Simulation summary

ScHf5Co6 [No. 71] by r2SCAN => volume magnetization μ0M 0.31 T, degree of spin polarisation at the Fermi energy 64 %
MoRh3Zn2 [P4/mmm] by r2SCAN => G 94.9 GPa, Young's modulus of elasticity 249 GPa, Poisson's ratio 0.31, ρ_calc 10.8 g/cm³, bulk modulus of elasticity 221 GPa, universal anisotropy factor AU 1.3
Sc3Ru [No. 62] by r2SCAN => unscreened plasma frequency 1.66 eV, rms electron group velocity at EF 1.80 ×10⁵ m/s, ρλ 35.6 ×10⁻¹⁶ Ω m², plasma frequency along the direction where it is lowest 1.48 eV, largest intraband plasma frequency 1.93 eV, resistivity scaling figure of merit ρλ for the best axis 27.8 ×10⁻¹⁶ Ω m²
La4Rh3Bi8 [No. 115] by r2SCAN+rVV10 => distance between the nearest rhodium and bismuth atoms 2.66 angstrom, distance between the nearest lanthanum and rhodium atoms 3.24 angstrom, shortest Bi–Bi distance 3.26 angstrom